Calculated properties

When the PtSn4(001) surface in Ccce (t_film = 6.4 Å) is calculated with rev-vdW-DF2 (remark: doubtful), the density of states within about 0.2 eV of the Fermi energy is 0.496 states/eV per atom. We ran optB88-vdW on the CdSnAs2(11-20) surface in R-3m (t_film = 8.0 Å) and found that its density of states within about 0.2 eV of the Fermi energy is 0.452 states/eV per atom. When the (111) surface of NaTl-type LiZn in Fd-3m (14.2 Å film) is calculated with LDA, the density of states within about 0.2 eV of the Fermi energy is 0.344 states/eV per atom. When RuFe in Pm-3m is calculated with LDA (VWN), the density of states within about 0.2 eV of the Fermi energy is 1.427 states/eV per atom, the Fermi-surface average of vF is 3.646 10⁵ m/s, the spin polarisation in the vicinity of the Fermi level is -21.48 % and the maximum site-projected spin moment is 2.452 μB.